crystal	symmetry	theory	polaron-renormalised hole mass [m0]
ZnGa2TeS3	P1	DFT (r2SCAN)	0.80
YScO2Se	P21/m	DFT (r2SCAN)	1.8
Rh2S3	R-3c	DFT (r2SCAN)	0.80
K2S2	P-62m	r2SCAN+rVV10 and r2SCAN	7.2